{"formula": "R3m-phase InGaZnO4 doped on the Ga site at Ta/(Ta + Ga) = 25 at.% (3.1×10²¹ Ta atoms/cm³)", "case": "crystal with Ga and Zn in separate layers, periodic array of neutral dopants, at the undoped r2SCAN lattice, no spin-orbit coupling", "xc": "TASK on r²SCAN geometries", "remark": "not checked against measurements", "mean energy of the lowest majority-spin Ta d level in the conduction band (above the valence band edge) [eV]": 4.64, "bottom of the lowest majority-spin Ta d level in the conduction band (above the valence band edge) [eV]": 4.37, "top of the lowest majority-spin Ta d level in the conduction band (above the valence band edge) [eV]": 4.76, "occupation of the lowest conduction-band Ta d level in the majority spin channel [%]": 48, "share on Ta of the lowest majority-spin Ta d level in the conduction band [%]": 72}
{"formula": "Ta-substituted beta-Ga2O3 (C2/m, Ga-site fraction 2.5%, dopant concentration 9.5×10²⁰ cm⁻³)", "case": "periodic array of neutral dopants, site beside 6 O, at the undoped r2SCAN lattice, no spin-orbit coupling", "xc": "r2SCAN", "remark": "not checked against measurements", "mean energy of the lowest majority-spin Ta d level in the conduction band (above the valence band edge) [eV]": 3.37, "bottom of the lowest majority-spin Ta d level in the conduction band (above the valence band edge) [eV]": 3.36, "top of the lowest majority-spin Ta d level in the conduction band (above the valence band edge) [eV]": 3.43, "occupation of the lowest conduction-band Ta d level in the majority spin channel [%]": 100, "share on Ta of the lowest majority-spin Ta d level in the conduction band [%]": 74}
{"formula": "monoclinic β-Ga2O3 (C2/m) with 8.33% of the Ga atoms replaced by Ta (3.2×10²¹ cm⁻³)", "case": "periodic array of neutral dopants, site beside 6 O, at the undoped r2SCAN lattice, no spin-orbit coupling", "xc": "TASK on r²SCAN geometries", "remark": "not checked against measurements; dopant states pin the Fermi level, so the carrier count is an estimate", "mean energy of the lowest majority-spin Ta d level in the conduction band (above the valence band edge) [eV]": 4.41, "bottom of the lowest majority-spin Ta d level in the conduction band (above the valence band edge) [eV]": 4.14, "top of the lowest majority-spin Ta d level in the conduction band (above the valence band edge) [eV]": 4.63, "occupation of the lowest conduction-band Ta d level in the majority spin channel [%]": 100, "share on Ta of the lowest majority-spin Ta d level in the conduction band [%]": 77}
{"formula": "R3m-phase InGaZnO4 doped on the In site at Ta/(Ta + In) = 25 at.% (3.1×10²¹ Ta atoms/cm³)", "case": "crystal with Ga and Zn in separate layers, periodic array of neutral dopants, at the undoped r2SCAN lattice, no spin-orbit coupling", "xc": "LAK on r²SCAN geometries", "remark": "not checked against measurements", "mean energy of the lowest majority-spin Ta d level in the conduction band (above the valence band edge) [eV]": 3.33, "bottom of the lowest majority-spin Ta d level in the conduction band (above the valence band edge) [eV]": 2.47, "top of the lowest majority-spin Ta d level in the conduction band (above the valence band edge) [eV]": 4.16, "occupation of the lowest conduction-band Ta d level in the majority spin channel [%]": 71, "share on Ta of the lowest majority-spin Ta d level in the conduction band [%]": 64}